ordered Y2In0.5Ga1.5Se (Pm) was studied in MS1 (remark: doubtful: it includes the strain energy of another functional's geometry), where its formation energy equals -1.18 eV/atom.

Within WC, AuAgSr2AsPO8 (Amm2) is found to have a formation energy of -1.86 eV/atom.

Within PBEsol, BiScLi2Te4 (P2/m) is found to have a transverse speed of sound in a polycrystal of 1.913 km/s and an elastic Debye temperature of 210.9 K.

AlGe3C3N (Pm) was studied in HISS, where its electron effective mass equals 0.40 m_e.

AuSi (Pnma) (on the lattice of AuAl) was studied in r²SCAN, where its mean distance to the nearest neighbour equals 2.504 Å and its mean distance from the Si site to its 8 nearest neighbours equals 2.714 Å.

Within r²SCAN, AlKPH (P63mc) is found to have a formation energy of -0.63 eV/atom.

Within PBEsol, MgZn4SeTe4 (Imm2) (+1.2% uniaxial strain along [001]) is found to have an energy relative to the unstrained cell of 0.487 meV/atom and a uniaxial stress, positive in tension of 0.476 GPa.

MgBaSb (I4/mmm) was studied in HSE06, where its lowest optical phonon at the zone centre (negative if imaginary) equals 53.09 cm⁻¹.